First-principles data

At the r2SCAN meta-GGA level, a (100) film of TaWMo (about 13 Å thick, with Ti for the outermost Mo) shows a density of states within about 0.2 eV of the Fermi level of 0.864 states/eV per atom.
According to HSE06 hybrid DFT, tetragonal Pt4Ta3(110) surface (I4/mmm, #139) (thickness t = 11.9 Å) has a computed band gap of 0.00 eV.
According to r2SCAN+SOC, the (101) surface of Pt4Pd5Ge4 (I4/m) (11.1 Å film) has a density of states within about 0.2 eV of the Fermi level of 0.394 states/eV per atom.
According to DFT-LDA, trigonal HgCdMg2Se4(11-20) surface (P3m1, #156) (thickness t = 4.3 Å) has an electron affinity of 3.87 eV.
At the SevenNet-l3i5 (machine-learned potential) level, an Al dopant on a Sn site in monoclinic SnGe6Se3Te4 (Cm, #8) (on 1 of 4 sublattice sites) shows a substitution energy of -0.11 eV.
At the HISS level, the (100) surface of Hf5C4N (C2/m) (18.7 Å film) shows a computed band gap of 0.00 eV.
At the r2SCAN meta-GGA level, rhombohedral Rh3Ta(0001) surface (R-3m, #166) (thickness t = 11.0 Å) shows a surface energy of 2.53 J/m².
According to PET-OMat-S+D3(BJ) (machine-learned potential), orthorhombic ZrI2Cl (Amm2, #38) has a bulk modulus of 13 GPa.
According to DFT (PBEsol), tetragonal Cu2NiCo2 (I4mm, #107) has a volume of 10.8 Å³ per atom.
According to optB86b-vdW, monoclinic ZnPd5 (C2/m, #12) has a computed band gap of 0.00 eV.
According to r2SCAN-L, a neutral In monovacancy in tetragonal In2Au4SbBi (I4/mmm, #139) (calculated in a cell of 32 atoms) has a density of states within about 0.4 eV of the Fermi level of 0.424 states/eV per atom.
At the HSE06 hybrid DFT level, Te substituting for Sn in chalcopyrite CdSnAs2 (I-42d) (1 in 8) shows a computed gap between filled and empty levels of 0.000 eV.
According to BEEF-vdW, monoclinic CuRh5(110) surface (C2/m, #12) (thickness t = 6.8 Å) (remark: doubtful: it includes the strain energy of another functional's geometry) has a surface energy of 2.30 J/m².
At the HSEsol level, orthorhombic PdLa2As(001) surface (Cmcm, #63) (thickness t = 4.4 Å) shows a density of states within about 0.2 eV of the Fermi level of 0.865 states/eV per atom.
According to rVV10, a neutral Te-on-In antisite (site 4 of 4) in In4Ga4Se7Te (P1) (32-atom cell, from the pure elements) has a formation energy of 2.11 eV.
According to BEEF-vdW, CsCl-type RhSm (remark: doubtful: it includes the strain energy of another functional's geometry) has a formation energy of -0.37 eV per atom.
At the DFT (PBEsol) level, a Ge dopant on a Sn site in hexagonal SnPd2Ca (P63/mmc, #194) (on 1 of 8 sublattice sites) shows a density of states within about 0.4 eV of the Fermi level of 0.505 states/eV per atom.
According to SG4, tetragonal RbCsH2Cl4(100) surface (I422, #97) (thickness t = 3.6 Å) has an ionization energy of 6.70 eV.
According to rev-vdW-DF2, the (101) surface of RhSn2 (I4/mcm) (8.5 Å film) (remark: doubtful: it includes the strain energy of another functional's geometry) has a surface energy of 1.01 J/m².
At the r2SCAN+D3(BJ) level, CdZn2S2Te (P3m1) shows a computed widest gap near the Fermi level of 0.731 eV and a computed gap between filled and empty levels of 0.731 eV.
According to vdW-DF2, a neutral In monovacancy (site 1 of 5) in trigonal GaIn5As6 (P3m1, #156) (vs. pure elements, 36 atoms/cell) (remark: doubtful: it includes the strain energy of another functional's geometry) has a formation energy of 1.29 eV.
According to r2SCAN meta-GGA, a neutral Ca-on-Pt antisite (8-fold site) in Ca4Pt3Ag (R-3m) (32-atom cell, from the pure elements) has a formation energy of 2.41 eV.
At the r2SCAN meta-GGA level, orthorhombic CdAl7Cu4Co2Ru2 (Imm2, #44) (pair in the middle configuration) shows a density of states within about 0.4 eV of the Fermi level of 0.299 states/eV per atom.
At the PET-OMat-S (machine-learned potential) level, tetragonal Ag3LiSc4Se8 (I-4, #82) shows a transverse speed of sound in a polycrystal of 2.264 km/s and an elastic Debye temperature of 268.8 K.